When RhSn4 (I41/amd) is calculated with DFT (r2SCAN), the heat of formation is -0.1 eV atom⁻¹.